Compound	Space group	System	Theory	Lowest optical-branch frequency at the BZ center (negative for an imaginary mode) [cm-1]
ordered GeS0.5Se0.5	R-3m	-	revPBE	-102.2
ordered Sn0.2Ge0.8S	Cm	-	MACE-MPA-0 (machine-learned potential)	51.29
Cd2AsCl	P3m1	+2.4% biaxial strain in the (0001) plane	PBE	27.46
beta-tin elemental silicon	I41/amd	uniaxial strain ∥ [110]: +2.4%	RPBE	122.5